DFT results

| Compound | Space group | Case | Method | Remark | Result | observed |
|---|---|---|---|---|---|---|
| tetragonal Zn2CdNi | P4/mmm, tetragonal | - | PET-OMat-S (machine-learned potential) | - | volume per atom 15.3 Å3/atom | - |
| hcp Hf | - | - | DFT-r2SCAN | - | lattice constant a 3.199 angstrom; cell length c 5.040 angstrom; ρ 13.27 g/cm^3; average nearest-neighbor distance 3.124 angstrom | a = 3.2, c = 5.06 Å (hexagonal), density = 13.31 g/cm³ (α, hexagonal, 293 K) |
| tetragonal NiPtFeTa | P4mm, tetragonal | - | WC | - | electronic density of states near the Fermi level (within about 0.2 eV) 0.956 states/eV per atom; Fermi-surface average of v_F 3.157 10⁵ m/s; spin polarization near E_F -46.39 %; highest spin moment of any atom 2.892 μB | - |
| high quartz (SiO2) | - | +3% biaxial strain parallel to (11-20) | DFT-PBEsol | - | electron band mass 0.52 m₀ | SiO2 (amorphous): electron mass = 0.5 m_e (film, tunnelling effective mass, thermally grown thin oxide, Fowler-Nordheim tunnelling) |
| W2MoSe9 | Cmmm | - | PET-OMAD-S (machine-learned potential) | - | B_0 61 GPa | - |
| monoclinic InB2AsBi2 | Cm, monoclinic | - | DFT-r2SCAN | - | electronic density of states near the Fermi level (within about 0.2 eV) 0.325 states/eV per atom | - |
| delafossite AgScO2 | - | - | optB88-vdW | - | isotropic shear modulus μ (Hill approximation) 35.01 GPa; isotropic Young's modulus in the Voigt–Reuss–Hill (VRH) scheme 96.35 GPa; elastic constant C11 207.7 GPa; elastic constant C12 66.60 GPa; elastic constant C13 78.03 GPa | - |
| trigonal Mo3TiCN3 | P3m1, trigonal | - | AM05 | doubtful: it includes the strain energy of another functional's geometry | formation energy from the elements -0.75 eV atom⁻¹ | - |
| orthorhombic NiFeB | Fmmm, orthorhombic | - | DFT-PBE | - | total magnetic moment per atom 0.64 μB per atom | - |
| monoclinic PdTi2ZrSi4 | Pm, monoclinic | - | WC | - | calculated band-gap energy 0.00 eV | - |
| TmLa2Mn9Ga6 | P6/mmm | - | DFT-PBE | - | lattice constant a 9.225 angstrom; cell length c 4.201 angstrom | - |
| B1 RbBr | - | - | DFT (LDA) | - | orientationally averaged effective hole mass (harmonic average) 1.121 m₀ | - |
| tetragonal SnNbSr2O6 | P4/mmm, tetragonal | - | DFT (LDA) | - | electronic density of states near the Fermi level (within about 0.2 eV) 0.337 states/eV per atom | - |
| trigonal NiPt2Rh | P3m1, trigonal | - | LDA (VWN) | - | electronic density of states near the Fermi level (within about 0.2 eV) 1.840 states/eV per atom; Fermi-surface average of v_F 2.681 10⁵ m/s; spin polarization near E_F -24.20 %; highest spin moment of any atom 0.827 μB | - |
| NiAs-type MoN | - | - | optB88-vdW | - | formation energy from the elements -0.36 eV atom⁻¹ | MoN (phase not stated): formation enthalpy = -17 kcal/mol |
| tetragonal Ni3Pt3CoMn | P4mm, tetragonal | - | DFT-PBEsol | - | formation energy from the elements -0.09 eV atom⁻¹ | - |